At the DFT-LDA level, Ti₂TaMo₂ [R3̄m] (remark: without LO-TO splitting) shows a highest zone-center phonon of 258 cm-1.
At the EAM (force field) level, Co₃AgCu₃ [R3m] (remark: without LO-TO splitting) shows a highest zone-center phonon of 301 cm-1.
At the rVV10 level, AgGaP₂S₆ [C2] (remark: without LO-TO splitting) shows a highest zone-center phonon of 513 cm-1.
According to DFT (PBEsol), Pb4CdS3Se2 [R3m] (remark: without LO-TO splitting) has a highest zone-center phonon of 231 cm-1.
At the EAM (force field) level, Co₂PtNi [I4/mmm] (remark: without LO-TO splitting) shows a highest zone-center phonon of 280 cm-1.
At the PET-OMat-S+D3(BJ) (machine-learned potential) level, InGaSSe₂ [R3m] (remark: without LO-TO splitting) shows a highest zone-center phonon of 389 cm-1.
At the PET-OMat-S (machine-learned potential) level, GdCuGe [P6₃/mmc] (remark: without LO-TO splitting) shows a highest zone-center phonon of 227 cm-1.
At the MEAM (force field) level, CoCu₆ [R3̄m] (remark: without LO-TO splitting) shows a highest zone-center phonon of 228 cm-1.
According to DFT (PBEsol), V₂MoRu₃ [P4/mmm] (remark: without LO-TO splitting) has a highest zone-center phonon of 272 cm-1.
According to PET-OMAD-S (machine-learned potential), CuBSSe [Cc] (remark: without LO-TO splitting) has a highest zone-center phonon of 629 cm-1.
According to DFT (PBEsol), Hf₂NbAl [Cmcm] (remark: without LO-TO splitting) has a highest zone-center phonon of 304 cm-1.
According to r2SCAN meta-GGA, Fe₅Ge [P3̄m1] (remark: doubtful; without LO-TO splitting) has a highest zone-center phonon of 300 cm-1.